Simulation summary

Calculations on a slab cut parallel to the (111) plane of Co (about 10 Å thick, with Ru for the outermost Co) with DFT (PBE) yield a DOS within ~0.2 eV of EF of 1.411 states/eV per atom, a spin polarization ratio near the Fermi energy of -25.85 % and a highest spin moment of any atom of 1.559 Bohr magnetons.

With DFT (PBEsol), we obtain for a (0001) slab of dhcp Al (7.0 Å film) (remark: doubtful) a DOS within ~0.2 eV of EF of 0.301 states/eV per atom.

Calculations on TaSiC2 (P3m1) with r2SCAN meta-GGA yield a DOS within ~0.2 eV of EF of 0.250 states/eV per atom.

Calculations on a 2D sheet of B2CTe (P3m1) (2 layers) with DFT-LDA yield a DOS within ~0.2 eV of EF of 0.286 states/eV per atom.

With r2SCAN+rVV10, we obtain for a 2D sheet of Ta2PdSe6 (C2/m) (2 layers) a DOS within ~0.2 eV of EF of 0.117 states/eV per atom.

With optB88-vdW, we obtain for the (010) surface of VWSi4 (Cmmm) (7.8 Å film) a DOS within ~0.2 eV of EF of 0.620 states/eV per atom.

With DFT (PBE), we obtain for a slab cut parallel to the (110) plane of CoSi (about 10 Å thick, with Pd for the outermost Co) a DOS within ~0.2 eV of EF of 0.647 states/eV per atom.

Calculations on NaMoO2 (R-3m) with DFT (PBEsol) yield a DOS within ~0.2 eV of EF of 0.263 states/eV per atom and an average electron speed at the Fermi level of 6.328 10⁵ m/s.

With r2SCAN meta-GGA, we obtain for a (110) slab of PtAgCu2 (Pmm2) (4.4 Å film) (remark: doubtful) a DOS within ~0.2 eV of EF of 0.463 states/eV per atom.

Calculations on a (100) slab of GeSi2C2Sn (Imm2) (6.2 Å film) with DFT (PBEsol) yield a DOS within ~0.2 eV of EF of 0.276 states/eV per atom.

With DFT-LDA, we obtain for a (110) slab of PdSn4 (Ccce) (8.6 Å film) (remark: doubtful) a DOS within ~0.2 eV of EF of 0.438 states/eV per atom.

Calculations on the (111) surface of MgZr3 (Pm-3m) (10.2 Å film) with PW91 yield a DOS within ~0.2 eV of EF of 1.258 states/eV per atom.

With DFT (PBE), we obtain for a slab cut parallel to the (100) plane of LiNiP (about 8 Å thick (on the ordered crystal's own axes)) a DOS within ~0.2 eV of EF of 0.591 states/eV per atom.

With DFT (PBEsol), we obtain for NiFe (P4/mmm) a DOS within ~0.2 eV of EF of 1.129 states/eV per atom, a spin polarization ratio near the Fermi energy of -45.34 % and a highest spin moment of any atom of 2.335 Bohr magnetons. Experiment gives Fe0.5Ni0.5 (alloy, Fm-3m) an ordered moment of 2.54 μB (single crystal, for Fe, 300 K, disordered, neutron scattering).

Calculations on a (010) slab of SnIn (C2/m) (11.8 Å film) with DFT (PBE) (remark: doubtful) yield a DOS within ~0.2 eV of EF of 0.449 states/eV per atom.

With DFT (PBEsol), we obtain for the (001) surface of TiNbN2 (I41/amd) (8.6 Å film) a DOS within ~0.2 eV of EF of 0.464 states/eV per atom.

Calculations on TiWGe2Si2 (F222) with DFT (PBEsol) yield a DOS within ~0.2 eV of EF of 0.398 states/eV per atom, a GH of 104.1 GPa, a modulus of elasticity (Hill average) of 259.1 GPa, a Poisson's ratio (Hill) of 0.244, a longitudinal wave speed cL in a polycrystal of 6.064 km s⁻¹ and a polycrystalline transverse sound velocity of 3.527 km s⁻¹.

With DFT-LDA, we obtain for a 2D sheet of 4Hb-TaSe2 (2 layers) a DOS within ~0.2 eV of EF of 0.679 states/eV per atom.

Calculations on a (11-20) slab of CoCu (P-6m2) (7.4 Å film) with RPBE yield a DOS within ~0.2 eV of EF of 0.995 states/eV per atom, a spin polarization ratio near the Fermi energy of -72.25 % and a highest spin moment of any atom of 1.801 Bohr magnetons.

Calculations on the (110) surface of Li2PdIn (F-43m) (4.5 Å film) with PW91 yield a DOS within ~0.2 eV of EF of 0.356 states/eV per atom.

Calculations on the (001) surface of TaW2Mo (C2/c) (6.8 Å film) with r2SCAN+rVV10 yield a DOS within ~0.2 eV of EF of 0.882 states/eV per atom.

With PBE+D3(BJ), we obtain for a 2D sheet of Hf2SSeTe2 (Pm) (1 layer) a DOS within ~0.2 eV of EF of 0.185 states/eV per atom.

With DFT (PBEsol), we obtain for a (010) slab of TiVSi4 (Amm2) (5.2 Å film) a DOS within ~0.2 eV of EF of 0.739 states/eV per atom.

Calculations on a (001) slab of Pd4Se (P-421c) (5.6 Å film) with DFT (PBEsol) yield a DOS within ~0.2 eV of EF of 0.822 states/eV per atom.

Calculations on a 2D sheet of 1T-TaS2 (1 layer) with optB88-vdW yield a DOS within ~0.2 eV of EF of 0.511 states/eV per atom.

Calculations on a (11-20) slab of IrCo (R-3m) (6.5 Å film) with DFT (PBE) yield a DOS within ~0.2 eV of EF of 1.383 states/eV per atom, a spin polarization ratio near the Fermi energy of -11.93 % and a highest spin moment of any atom of 1.769 Bohr magnetons.

Calculations on the (100) surface of LiNiO2 (C2/m) (7.2 Å film) with DFT (PBE) yield a DOS within ~0.2 eV of EF of 0.360 states/eV per atom, a spin polarization ratio near the Fermi energy of -85.82 % and a highest spin moment of any atom of 0.688 Bohr magnetons.

With rVV10, we obtain for the (0001) surface of SnGe (R-3m) (14.1 Å film, hydrogen-capped) (remark: doubtful) a DOS within ~0.2 eV of EF of 0.029 states/eV per atom.

With DFT (PBEsol), we obtain for a (010) slab of IrPtSi2 (P21/m) (3.6 Å film) a DOS within ~0.2 eV of EF of 0.502 states/eV per atom.

Calculations on the (11-20) surface of TiMoC (P3m1) (7.5 Å film) with r2SCAN+rVV10 yield a DOS within ~0.2 eV of EF of 0.724 states/eV per atom.

Calculations on a slab cut parallel to the (111) plane of PtIn2 (about 15 Å thick, with Sn for the outermost In) with DFT (PBE) yield a DOS within ~0.2 eV of EF of 0.455 states/eV per atom.

Calculations on a (001) slab of FeTeS (P21/c) (8.9 Å film) with DFT (PBE) (remark: doubtful) yield a DOS within ~0.2 eV of EF of 0.648 states/eV per atom.